Within r²SCAN+rVV10, InBN2 in P-4m2, no. 115 (+1.5% (110) biaxial strain) is found to have a volume of 10.1 Å³/atom.